First-principles data

Calculations on an O atom (bonded to 1 Ga and 2 Zn; 3.61 Å from the defect) at an O vacancy (charge +2; the missing O was bonded to 3 In and 1 Zn; nearest metals In at 2.2 Å, In at 2.3 Å, In at 2.6 Å, Zn at 2.7 Å and Ga at 3.1 Å) in a-InGaZnO4 (cooling rate 3 K/ps) with r2SCAN (remark: not checked against measurements; a learned potential made the glass; without the cell's charged background, about 0.2 eV higher per unit of positive charge; with the core hole its sign may differ) yield an O 1s binding energy shift without final-state effects, relative to the O average in the defect-free film of -0.23 eV and an O 1s BE shift (initial state only, same atom, defective minus pristine) of 0.07 eV.